Computed values

ordered FeTe₀.₅Se₁.₅ [Pm, No. 6] | DFT (LDA) | E_mix (ref. FeTe₂ and FeSe₂, both Pnnm): 37.75 meV per atom